First-principles data

crystal, symmetry, case, expt., functional, remark, result
cubic ordered Si0.5Sn0.5, "I2_13, No. 199", "(001)-oriented surface, 3.6 Å layer with hydrogen surface passivation", -, r2SCAN meta-GGA, -, electron affinity χ 3.10 eV
monoclinic ordered SnS0.75Se0.25Te, "Cm, No. 8", "V_Se (q = 0), supercell of 48 atoms", -, r2SCAN meta-GGA, -, average DOS within approximately ±0.4 eV of the Fermi level 0.238 states/eV per atom
orthorhombic Pd2NiV4, "Cmmm, No. 65", -, -, r2SCAN meta-GGA, -, volumetric mass density 8.344 g/cm^3; mean nearest-neighbour distance 2.367 Å; unit-cell edge length a 4.981 Å; length of lattice vector b 8.309 Å; c 4.571 Å; mean interatomic distance between nickel and its 12 nearest neighbouring atoms 2.614 Å
orthorhombic Mg2GeO4, "Fddd, No. 70", "(001)-oriented surface, film thickness 10.8 Å", -, DFT (PBEsol), -, ionization potential 6.77 eV
2H delafossite AlAgO2, -, "Fe_Ag, 1/8 substitution", "undoped AlAgO2 (orthorhombic β, Pna21): band gap = 2.95 eV", HSE06 hybrid DFT, "doubtful: the run may have ended in a false, metastable or unconverged electronic or spin state", theoretical largest gap near EF 0.871 eV; maximum spin magnetic moment on a single atom 3.326 μB
orthorhombic LiKO, "Cmce, No. 64", -, -, r2SCAN meta-GGA, -, average volume per atom 14.5 Å³ per atom
tetragonal SnHf2, "I4/mcm, No. 140", "Ge_Sn, 1/8 substitution", -, OFR2, -, average DOS within approximately ±0.4 eV of the Fermi level 0.435 states/eV per atom
tetragonal Pd2YLa, "P4/mmm, No. 123", -, -, r2SCAN meta-GGA, -, average DOS within approximately ±0.4 eV of the Fermi level 0.732 states/eV per atom
W3MoC4, Imm2, "(100) surface, 5.8 Å film", -, r2SCAN meta-GGA, -, average DOS within approximately ±0.2 eV of the Fermi level 0.526 states/eV per atom
orthorhombic W3NbTa2, "Cmmm, No. 65", "(010)-oriented surface, film thickness 6.8 Å", -, MACE-MPA-0 (machine-learned potential), -, surface formation energy 2.88 J/m2
tetragonal ZrRb2Br5Cl, "I4mm, No. 107", -, -, MS1, doubtful, electron effective mass m* 1.90 m0
cubic Co4FeTa, "F-43m, No. 216", "Nb_Ta, 1/4 substitution", -, DFT (PBEsol), -, average DOS within approximately ±0.4 eV of the Fermi level 1.275 states/eV per atom; spin polarization near the Fermi level -53.39 %; net spin magnetization integrated over the cell 25.12 μB; maximum spin magnetic moment on a single atom 2.608 μB
monoclinic MnAgBr3, "C2/m, No. 12", -, -, DFT (PBEsol), -, bulk modulus B0 24 GPa
monoclinic SnGe2SeTe2, "Cm, No. 8", "(010)-oriented surface, film thickness 4.2 Å", -, LAK, "doubtful: the k-mesh, or the interpolation on it, may be too coarse", theoretical VBM–CBM gap 0.68 eV
monoclinic Zn2Pb3S5, "C2/m, No. 12", "(010)-oriented surface, film thickness 6.1 Å", -, MACE-MPA-0 (machine-learned potential), -, surface formation energy 0.31 J/m2
rhombohedral V3ZrC4, "R-3m, No. 166", -, -, DFT (PBEsol), -, average DOS within approximately ±0.4 eV of the Fermi level 0.472 states/eV per atom
cubic TlHgYMg, "F-43m, No. 216", "(110)-oriented surface, film thickness 7.6 Å", -, DFT (PBEsol), -, mean nearest-neighbour distance 3.052 Å; slab thickness between the outermost nuclei 5.757 Å; shortest interatomic distance 3.032 Å
monoclinic Ga9Cu2Ca3, "C2/m, No. 12", "V_Ga (q = 0) (6-fold site), supercell of 28 atoms", -, r2SCAN meta-GGA, -, mean radial displacement of the defect's first coordination shell (positive outward) 0.041 Å; largest displacement of a host atom 0.324 Å
monoclinic Nb5C2, "C2/c, No. 15", -, -, HSE06 hybrid DFT, -, theoretical VBM–CBM gap 0.00 eV
orthorhombic In5N2PAs2, "Imm2, No. 44", "(100)-oriented surface, film thickness 7.8 Å", -, HSE06 hybrid DFT, -, ionization potential 5.52 eV
orthorhombic SnCr2Nb6, "Imm2, No. 44", -, -, r2SCAN meta-GGA, -, volumetric mass density 8.527 g/cm^3; mean nearest-neighbour distance 2.685 Å; unit-cell edge length a 3.246 Å; length of lattice vector b 9.589 Å; c 9.762 Å; mean interatomic distance between niobium and its 14 nearest neighbouring atoms 2.988 Å
orthorhombic Nb7TaN5, "Amm2, No. 38", "V_Nb (q = 0) (site 2 of 4), 26-atom supercell, elemental reference states", -, HSE06 hybrid DFT, doubtful: it includes the strain energy of another functional's geometry, energy of formation 2.32 eV
rhombohedral Cu2RhBa, "R3m, No. 160", "Cs_Ba, 1/8 substitution", -, r2SCAN meta-GGA, -, substitutional energy 1.75 eV
monoclinic TaLaN2O, "P2_1/m, No. 11", "(010)-oriented surface, film thickness 5.8 Å", -, MACE-MPA-0 (machine-learned potential), -, surface formation energy 1.13 J/m2
SiSSe, P21/c, "sheet, 2 layers", -, DFT-LDA, -, ionization potential 6.14 eV
tetragonal MoV2, "I4/mmm, No. 139", "(110)-oriented surface, film thickness 8.5 Å", -, r2SCAN+SOC, -, average DOS within approximately ±0.2 eV of the Fermi level 1.040 states/eV per atom
LiNbO3-type ZnGeO3, R3c, "Ag substituting for Ge, 1 in 8", -, DFT (PBEsol), -, net spin magnetization integrated over the cell 1 μB; maximum spin magnetic moment on a single atom 0.348 μB
orthorhombic CrScMgS4, "Imma, No. 74", -, -, B3LYP, -, theoretical largest gap near EF 2.724 eV; theoretical electronic gap between occupied and empty levels 2.724 eV; maximum spin magnetic moment on a single atom 2.937 μB
CeRuAsO, P4/nmm, "(101) surface, 7.2 Å film", -, r2SCAN meta-GGA, doubtful: the cell isn't fully relaxed, net magnetization 0.12 μB per atom
tetragonal BiAlNi2Ti2, "I-42d, No. 122", "Ta_Ti, 1/8 substitution", -, HSE06 hybrid DFT, -, theoretical largest gap near EF 0.629 eV; theoretical electronic gap between occupied and empty levels 0.000 eV
hcp Co, P63/mmc, "(0001) surface, 17.9 Å film", -, LDA (VWN), -, average DOS within approximately ±0.2 eV of the Fermi level 0.898 states/eV per atom; spin polarization near the Fermi level -60.10 %; maximum spin magnetic moment on a single atom 1.700 μB
trigonal ordered Mg0.25Cd0.25Zn0.5Te, "P3m1, No. 156", "(11-20)-oriented surface, film thickness 6.6 Å", -, DFT-LDA, doubtful: it includes the strain energy of another functional's geometry, surface formation energy 0.41 J/m2